DFT results

| Crystal | Symmetry | Theory | Result |
|---|---|---|---|
| rhombohedral Sr2AuN | R3m | r2SCAN shifted to the HSE06 gap | calculated onset above band gap 0.16 eV; onset of direct absorption at 10 per μm 2.04 eV; direct absorption at 589 nm 12 per μm; efficiency of an ideal solar cell 0.5 μm thick by direct absorption 27.5 % |
| beta-Cu2As2O7 | - | r2SCAN meta-GGA | energy of formation -1.05 eV/atom |
| triclinic LaFeO2(O2) | P-1 | HSE06 hybrid DFT | sizes of the largest moments within atomic spheres (Fe) 2.49 μB |
| orthorhombic MoIr2 | Pnma | r2SCAN meta-GGA | shear modulus 200 GPa; Young's modulus 503 GPa; Poisson ratio 0.26; density 18.3 g/cm³; hydrostatic bulk modulus 350 GPa; universal anisotropy index 0.02 |
| monoclinic CsBiGeS4 | P21/c | r2SCAN+rVV10 | electron density of states mass 0.83 m_e; effective density of conduction states at 300 K 1.9e+19 per cm³; distance to the next conduction band 0.00 eV; hole mass 2.4 m_e; hole density of states mass 5.5 m_e; effective density of valence states at 300 K 3.2e+20 per cm³ |
| orthorhombic Mg2Ni4Si3 | Cmce | r2SCAN meta-GGA | permittivity at 633 nm (ε1) -4.5; permittivity at 633 nm (ε2) 16 |
| Sr2Ag6ZnIn | C2/m | r2SCAN meta-GGA | interband ε2 (0.5 eV) 93; interband ε2 (0.75 eV) 58; interband ε2 (1 eV) 34; interband ε2 (1.25 eV) 23; interband ε2 (1.5 eV) 17; interband ε2 (2 eV) 12 |
| cubic ZnIr2Se4 | Fd-3m | r2SCAN meta-GGA | nearest neighbours (Ir–Se) 2.49 Å; nearest neighbours (Zn–Se) 2.51 Å |
| cubic Li2PtIn | F-43m | r2SCAN meta-GGA | colour CIELAB (L*) 89; colour CIELAB (a*) -4; colour CIELAB (b*) 20; colour CIELAB (C*) 21 |
| orthorhombic La4AuN2 | Cmcm | r2SCAN meta-GGA | energy of formation -1.08 eV/atom |
| monoclinic TlGdBeF6 | P21/m | r2SCAN meta-GGA | sizes of spin moments (with spin-orbit coupling, Gd) 6.84 μB; net spin moment (with spin-orbit coupling) 6.97 μB per formula unit |
| monoclinic Ba2ZnInN | P21/m | r2SCAN+rVV10 | states at the Fermi level 0.48 per eV per atom |
| trigonal Rb2RhF6 | P-3m1 | r2SCAN meta-GGA | hole mass (in the ab plane) 13 m_e |
| YFeGa4 | P21/m | r2SCAN meta-GGA | field gradient Vzz (Y) -2.34 ×10²¹ V/m²; field gradient's asymmetry (Y) 0.74; field gradient Vzz (Fe) -3.84 ×10²¹ V/m²; field gradient's asymmetry (Fe) 0.79 |
| LaAgSe2 | Cc | HSE06 hybrid DFT | calculated band gap 2.01 eV |
| monoclinic Sc2WMn3 | C2/m | r2SCAN meta-GGA | volume 16.8 Å³/atom |
| trigonal Bi4As2S3 | P-3m1 | r2SCAN+rVV10 | bulk modulus 44 GPa |
| Cs2UHfS6 | R-3m | r2SCAN+rVV10 | volume 28.2 Å³/atom |
| orthorhombic Ca2VO4Br | Pbcm | r2SCAN+SOC | valence spin splitting 0.00 meV; valence spin splitting coefficient α 0.00 eV Å; conduction spin splitting 0.00 meV; conduction spin splitting coefficient α 0.00 eV Å |
| trigonal TlCuTcF6 | P312 | r2SCAN shifted to the HSE06 gap | refractive index at 589 nm (across c) 1.00; refractive index at 589 nm (along c) 1.52 |
| Rb2BaUTe4 | P2/m | r2SCAN+rVV10 | hole mass (along b) 0.50 m_e; hole mass (along c) 45 m_e |
| Mg2In8Ga | P4/mmm | r2SCAN meta-GGA | volume 24.6 Å³/atom |
| tetragonal Sc5IrAl4 | P4/mmm | r2SCAN meta-GGA | absorption of a small sphere in water (400 to 700 nm) 14 μm²/μm³; absorption of a small sphere in water (700 to 1350 nm) 3.5 μm²/μm³ |
| Ca3UNp2N6 | C2/m | r2SCAN meta-GGA | energy of formation -1.55 eV/atom |